Simulation summary

## CuCoPtNi in No. 47
PET-OMat-S (machine-learned potential) results
remark: without LO-TO splitting
top optical phonon: 235 cm⁻¹

## CsNaGe2Br6 in Pm
r2SCAN results
mean distance from the Na site to its 10 nearest neighbours: 3.634 Å

## ordered Ta0.5Nb0.5C in No. 174, biaxially strained by -1.6% in the (0001) plane
PET-MAD-S 1.6 (machine-learned potential) results
energy relative to the unstrained cell: 11.38 meV/atom
mean in-plane stress, positive in tension: -9.507 GPa

## Mo2SeTe3 in P3m1, -1.2% biaxial strain in the (0001) plane
GLLB-SC results
calculated smallest direct gap: 1.256 eV

## Rb5Br4I in P4/mmm, at 1.5 GPa
PBE results
volume: 39.2 Å³ per atom

## Mo2Se3Te in P-3m1
WC results
remark: doubtful: the gap is so narrow that the bands may be inverted
hole mass (harmonic mean over directions): 1.536 m_e

## BiOBr in No. 62, under biaxial strain of +2.25% in the (001) plane, other dimensions fixed
r2SCAN results
remark: without LO-TO splitting
top optical phonon: 509 cm⁻¹

## BaSr2Ti3O9 in No. 164
LDA results
mean electron mass: 0.54 electron masses